{"compound": "P substitution for Si at the (101) TB in MnP-type NiSi", "system": "solute on the roomiest Si site, 1.01 nm² of boundary per solute atom", "method": "DFT-r2SCAN", "remark": "not checked against measurements", "solute binding energy relative to a substitutional site in bulk NiSi, negative if bound [eV]": -0.06}